La2IrPdAu in P4/nmm was studied in DFT-r2SCAN, where its compression modulus equals 88 GPa. BiHf₇ in No. 139 was studied in DFT-r2SCAN, where its E_form equals -0.02 eV per atom.